First-principles data

Within PBEsol, LaYAl2O6 [R32] (-0.8% biaxial strain in the (0001) plane) is found to have a strain along the (0001) plane normal of 0.411 %. Within PBE+D3(BJ), InGaSeTe [R3m] (-3% biaxial strain parallel to (0001)) is found to have a strain along the (0001) plane normal of 2.032 %. Within PBEsol, Cd2TiSnO6 [R3] (+2% biaxial strain parallel to (0001)) is found to have a strain along the (0001) plane normal of -2.076 %. Within PBE, Ge3Si3N8 [P-6] (+2.4% biaxial strain in the (0001) plane) is found to have a strain along the (0001) plane normal of -0.849 %. WMoSe2Te2 [P-6m2] (+1.5% biaxial strain parallel to (0001)) was studied in r2SCAN+D3(BJ), where its strain along the (0001) plane normal equals -0.676 %. CrTiHfN3 [P3m1] (+2% biaxial strain parallel to (0001)) was studied in PBE, where its strain along the (0001) plane normal equals -1.922 %. Within PBE, TiCrO3 [R32] (+3% biaxial strain parallel to (0001)) is found to have a strain along the (0001) plane normal of -2.897 %. InGaO3 [R32] (-0.5% biaxial strain parallel to (0001)) was studied in PBEsol, where its strain along the (0001) plane normal equals 0.476 %. Al2NP [R3m] (+2% biaxial strain parallel to (0001)) was studied in PBE+D3(BJ), where its strain along the (0001) plane normal equals -0.845 %. Within PBE, IrAl [P3m1] (-3% biaxial strain parallel to (0001)) is found to have a strain along the (0001) plane normal of 1.876 %. CdHgZn3S5 [R3m] (+0.8% biaxial strain parallel to (0001)) was studied in r²SCAN, where its strain along the (0001) plane normal equals -0.541 %. Bi2RuFeO6 [R3] (-1.2% biaxial strain parallel to (0001)) was studied in PBEsol, where its strain along the (0001) plane normal equals 2.366 %.